First-principles data

Within r2SCAN+SOC, Cu2MgMnS4 (space group I-42m, no. 121) is found to have an orbital moment μ_L of Mn for spins parallel to the c axis of -0.002 Bohr magnetons, an orbital moment μ_L of S for spins parallel to the c axis of -0.002 Bohr magnetons, an orbital magnetic moment of manganese with spins along the a axis of 0.003 Bohr magnetons and an orbital magnetic moment of sulfur with spins along the a axis of -0.002 Bohr magnetons.
Within GW (G0W0@r2SCAN), 2H-AgCoO2 (space group P63/mmc) is found to have a calculated VBM–CBM gap of 1.70 eV.
Ni14RhGe (space group Amm2, no. 38) was studied in r2SCAN+SOC, where its orbital magnetic moment of rhodium with spins along the b axis equals 0.030 Bohr magnetons and its orbital moment μ_L of Rh for spins parallel to the c axis equals 0.020 Bohr magnetons.
CsHgN (space group C2/m, no. 12) was studied in r2SCAN+rVV10, where its ΔE_hull equals 54 meV atom⁻¹, its cohesive energy equals 2.34 eV atom⁻¹, its total density of states (TDOS) at E_F equals 0.58 per eV per atom, its unrenormalised electronic heat capacity coefficient equals 4.08 mJ/(mol K²), its ρ_calc equals 5.86 g cm⁻³ and its ΔE_f with SOC equals -0.244 eV atom⁻¹.